Computed values

Q: What does HSE06 hybrid DFT give for triclinic ZnSnP2O7 [P-1]?
A: The E_form is -2.02 eV per atom.